{"compound": "Co3 Ge2 Ru1 Si2", "space_group": "Cm", "method": "MACE-MPA-0 (machine-learned potential)", "volume [Å³/atom]": 13}
{"compound": "Ca2 H3 N1 O6", "space_group": "P-62m", "method": "SevenNet-0 (machine-learned potential)", "volume [Å³/atom]": 10}
{"compound": "ordered W0.5Mo0.5Ge0.5Si1.5", "space_group": "P4mm", "system": "+1% biaxial strain in the (001) plane", "method": "r2SCAN", "volume [Å³/atom]": 14}
{"compound": "ZrWS3Te", "space_group": "P3m1", "method": "LDA", "volume [Å³/atom]": 20}